| formula | case | theory | remark | ⁴³Ca Fermi contact coupling [MHz] | anisotropic ⁴³Ca hyperfine constant b (A∥ = a + 2b) [MHz] |
|---|---|---|---|---|---|
| corundum (Al2O3) | Ca(Al)–Hf(Al) pair, charge -1, spin 1/2, about C3 symmetry, nucleus: Ca with 6 O at 2.09 to 2.29 Å, part of the defect, 2.83 Å from the atom with the most spin | DD-PBE0 on HSE06 geometries | the isotropic part lacks core polarization | -3.53 | -0.71 |